| compound | space group | case | theory | remark | result |
|---|---|---|---|---|---|
| (111) face of bare palladium | - | ordered monolayer of the amine C18H39N (R-NH2 → RNH2*, R = octadecyl), 3.81 molecules/nm², 1 per cell | BEEF-vdW on rev-vdW-DF2 geometries | not checked against measurements; r2SCAN+rVV10's magnetism here may be an artefact | reaction energy per molecule (from the uncoated surface and the gas, negative if favourable) -1.75 eV; work function of the uncoated surface 5.48 eV |
| hydroxylated monoclinic HfO2(001), with 7.6 bridging OH per nm² | - | band of the O-H stretch of weakly hydrogen-bonded OH bonded to two Hf (one mode per cell) at the reacting site before the step O-H* + O-HfCl3* → (O)2HfCl2* + HCl (earlier: HfCl4 binds at O-H and loses Cl as HCl; one surface proton had also moved), 1.1 nm² cell | r2SCAN+rVV10 | such values missed their lab check in r2SCAN+rVV10 | harmonic wavenumber 3731 cm-1; harmonic wavenumber with D in place of H 2716 cm-1 |
| clean p(2×2)-reconstructed Ge(100) surface with asymmetric dimers | - | gain peak (mostly the antisymmetric N-C stretch of CH3 bonded to N) in the infrared difference spectrum (after less before, reacting groups only, field normal to the surface, 20 cm-1 line width) of the step SiMe3(NMe2) → SiMe3* + NMe2*, in-plane cell area of 1.3 nm² | r2SCAN+rVV10 | the product may have lower forms | harmonic wavenumber 1180 cm-1 |
| BN (boron nitride) | No. 216 | Si_B-v_B, charge +1, spin 3/2, about Cs symmetry, nucleus: B with 4 N at 1.53 to 1.58 Å, 1.53 Å from the atom with the most spin | r2SCAN on HSE06 geometries | in a test radical the isotropic part was over 25% off the all-electron value | isotropic ¹¹B hyperfine coupling a -7.61 MHz; axial ¹¹B hyperfine coupling b (A∥ = a + 2b) 1.08 MHz |
| the reaction HI* → H* + I* on Ir(111) precovered with 2.9 CH2CHCH2 per nm² | - | 1.03 nm² cell | harmonic transition-state theory on r2SCAN+rVV10//rev-vdW-DF2 | the same calculation in rev-vdW-DF2 missed its lab check on clean surfaces' barriers; no saddle, as the path falls straight to the products | log10 of the backward rate constant in s⁻¹ (300 °C, per site at unit coverages) -3.4 |
| amorphous mixed oxide of indium, gallium and zinc in the atomic proportions 2:3:1 | - | O atom (bonded to 2 In and 1 Ga; 2.51 Å from the defect) at interstitial H (charge -1; as H on metal; nearest metals In at 1.9 Å, In at 1.9 Å, In at 2.8 Å, Ga at 3.0 Å and Ga at 3.1 Å) | r2SCAN meta-GGA | not checked against measurements; a learned potential made the glass; usually not the lowest form at this charge; includes a lasting rearrangement of the glass; without the cell's charged background, about 0.2 eV higher per unit of positive charge; with the core hole its sign may differ | initial-state O 1s binding-energy shift (relative to its element's mean in the defect-free film) -0.36 eV; initial-state O 1s binding-energy shift (relative to the same atom without the defect) -0.21 eV |
| ordered Mg₀.₇₅Cd₀.₂₅Te | No. 215 | Sb_Te, alloy with ordered site occupancies | HSE06 hybrid DFT | not checked against measurements | emission width at 300 K (electron capture at charge 0) 0.36 eV |
| amorphous ternary oxide containing indium and gallium in a mole ratio of 2 to 1 | - | O atom (bonded to 3 In and 1 Ga at 1.94 to 2.31 Å), sample 8, generated by quenching, no defect introduced | r2SCAN with semicore states | such values missed their lab check; a learned potential made the glass | quadrupole coupling C_Q of ¹⁷O 2.74 MHz |
| bare Al(111) | - | C atom (in C4H10Ga; bonded to 3 H and C; one of 2 alike) of reacted GaEt3 (split into C4H10Ga (on Al) and C2H5 (on Al)), coverage 0.91 per nm² | r2SCAN on r2SCAN+rVV10 geometries | other products may be lower | Bader charge of C (ground state) 0.02 e; Bader charge of C (with the core hole, counting its charge) -1.07 e; adsorbate's gain of Bader electrons with the core hole (which overstates the charge transfer) 0.64 |
| MoC | P-6m2 | Pd migration by the vacancy mechanism, on Mo's site, paired with a vacancy of Mo | RPBE on r2SCAN geometries | the same calculation in r2SCAN missed its lab check | activation energy of diffusion at a fixed vacancy concentration 2.40 eV |
| bcc Mo(110) / 4 atomic planes of CsCl-type NiAl(110) / bcc Mo(110) junction | - | bottom-up layer order, 6:4:6 surface meshes in the common cell, largest strain 3.1%, in-plane misorientation of close-packed rows 16° between layers 1 and 2 and 16° between layers 2 and 3 | r2SCAN + Landauer transport | this method missed its lab check on sharp joins of pure metals; an idealized interface | specific resistance 2.58 fΩ m²; mean electron reflection probability 74.4 %; Landauer conductance per area 0.2885 ×10¹⁵ S/m² |
| gaseous As(NH2) | - | name: amidoarsenic | binary-encounter-Bethe (BEB) theory on G0W0 levels//ωB97X-D3(BJ) | not checked against measurements; a ground state's spin is unsure | electron-impact ionization rate coefficient (Maxwellian electrons, kT = 2 eV) 5.5e-16 m³/s; electron-impact ionization rate coefficient (Maxwellian electrons, kT = 3 eV) 3.2e-15 m³/s; electron-impact ionization rate coefficient (Maxwellian electrons, kT = 5 eV) 1.5e-14 m³/s; electron-impact ionization rate coefficient (Maxwellian electrons, kT = 10 eV) 6.3e-14 m³/s |
| VSi₂ (vanadium disilicide) | No. 180 | C40 structure, (0001)[1̄21̄0] shear, all other stress components relaxed | RPBE | the same calculation in r2SCAN missed its lab check | ideal shear strength (first peak of the true stress) 21.2 GPa |
| SiO2 on Si(001) (model 2) | - | Si dangling bond (backed by three Si, a centre of the Pb family) with added F near the interface, 1.1 Å into the Si from interface 1 | HSE06 hybrid DFT | one site in one model; the site was built around H, so may be tight; a lower structure may be missing; not checked against measurements | passivation reaction energy (negative if exothermic) exchanging atoms with F2 molecules (Fermi level at mid-gap of Si) -4.67 eV; passivation reaction energy (negative if exothermic) from HF, releasing 1/2 H2 (Fermi level at mid-gap of Si) -1.76 eV |
| OH-terminated amorphous SiO₂ (4.1 OH nm⁻²) | - | reaction O-SiH2Me* + H2O → O-SiHMe(OH)* + H2 (co-reactant's ligand exchange; following O-H* + SiH3Me → O-SiH2Me* + H2; the grafted Si is bonded to one O of the surface), in-plane supercell area of 1.45 nm² | HSE06-D3(BJ)//r2SCAN+rVV10 with a ωB97M-V cluster correction | r2SCAN+rVV10 missed its lab check on barriers; one patch of a glass that a learned potential made | activation barrier (from the adsorbed state) 1.45 eV; transition-state energy (relative to the separated reactants) 0.83 eV; reverse barrier (from the adsorbed products) 2.08 eV |
| amorphous In-Ga-Zn oxide (In:Ga:Zn = 1:4:1) | - | In atom (bonded to 5 O; 2.52 Å from the defect) at interstitial H (charge +1; as a hydroxyl; nearest metals Ga at 2.3 Å, In at 2.5 Å, In at 2.5 Å, Ga at 2.6 Å and Ga at 2.8 Å) | r2SCAN meta-GGA | not checked against measurements; a learned potential made the glass; without the cell's charged background, about 0.2 eV higher per unit of positive charge; with the core hole its sign may differ | initial-state In 1s binding-energy shift (relative to its element's mean in the defect-free film) -0.20 eV; initial-state In 1s binding-energy shift (relative to the same atom without the defect) 0.24 eV |
| gaseous 1,3-C4F6 | - | name: hexafluoro-1,3-butadiene | G0W0@ωB97X-D3(BJ)//ωB97X-D3(BJ) | not checked against measurements | binding energy of occupied level 11 (counted from the highest, with levels of like energy grouped) 20.6 eV; binding energy of occupied level 12 (counted from the highest, with levels of like energy grouped) 21.0 eV; binding energy of occupied level 13 (counted from the highest, with levels of like energy grouped) 22.0 eV; binding energy of occupied level 14 (counted from the highest, with levels of like energy grouped) 22.9 eV; binding energy of occupied level 15 (counted from the highest, with levels of like energy grouped) 25.6 eV; binding energy of occupied level 16 (counted from the highest, with levels of like energy grouped) 27.2 eV |
| H/In₀.₅Ga₀.₅P(001)-2×2 | - | band of the bend of PH bonded to Ga, In and P (the higher in wavenumber of 2 such; one mode per cell) at the reacting site before the step Zn(CH3)2(g) + H* → ZnCH3* + CH4(g) (at a surface P atom; with one H on each dimer), in-plane cell area of 1.3 nm² | DFT (PBEsol) | - | harmonic wavenumber 717 cm-1 |
| V on Ru's site in amorphous Ru80P20 | - | mean over sites | PBEsol on r2SCAN geometries | not checked against measurements; a learned potential made the glass | substitution energy (against bulk V and bulk Ru) -1.12 eV |
| gaseous GeF2(NH2) | - | name: amidodifluorogermanium | binary-encounter-Bethe (BEB) theory on G0W0 levels//ωB97X-D3(BJ) | not checked against measurements | electron energy at the peak of the ionization cross section 92 eV |
| cubic BAs | F-43m | C migration by the interstitial mechanism, path: the lowest for long-range travel, charge -2 | r2SCAN meta-GGA | an unconfirmed saddle; not checked against measurements | migration barrier 1.47 eV; migration volume (positive if pressure raises the barrier) -0.2 Å³; slope of the migration barrier with tensile biaxial strain in the (001) plane (minimum over orientations) -56 meV/%; slope of the migration barrier with tensile biaxial strain in the (001) plane (maximum over orientations) 119 meV/%; slope of the migration barrier with tensile strain under uniaxial stress along [110] (minimum over orientations) -60 meV/%; slope of the migration barrier with tensile strain under uniaxial stress along [110] (maximum over orientations) 128 meV/% |
| amorphous mixed oxide of indium, gallium and zinc in the atomic proportions 5:1:6 | - | In atom (bonded to 6 O; to 5 O without the defect; 3.57 Å from the defect) at an O vacancy with one H 2.7 Å away (charge -1; as H on metal; the missing O was bonded to 1 In, 1 Ga and 1 Zn; the metals nearest to the vacant site are Ga at 1.6 Å, Zn at 1.7 Å, In at 2.3 Å, Zn at 3.2 Å and Zn at 3.7 Å) | LAK on r2SCAN geometries | such values missed their lab check, which had only other elements; a learned potential made the glass; it may ionize in a larger cell; metals trap two of the electrons, and in HSE06 such forms are almost never as stable as charge +1 | quadrupole coupling C_Q of ¹¹⁵In 327 MHz |
| GaN(0001) after 1.0 HF per nm² adsorb on a surface having three Ga–OH and one Ga–H₂O per four top-layer Ga atoms | - | surface area of 1.05 nm² per cell | HSE06//r2SCAN+rVV10 | a rebuilt layer, which a real surface needn't reach; the polar slab has an unscreened field; the starting surface has a lower form | lowest unoccupied level of the slab's upper half (relative to vacuum) -3.42 eV |
| interstitial Ti in amorphous Ru₄₆W₂₈N₂₆ | - | starting positions at the largest voids, after relaxation, mean over sites | r2SCAN meta-GGA | a learned potential made the glass | Bader charge of Ti (at rest) 1.59 e; Bader volume of Ti (at rest) 8.7 Å³; magnetic moment of Ti (at rest) 0 μB; distance from Ti to its nearest atom (at rest) 2.03 Å |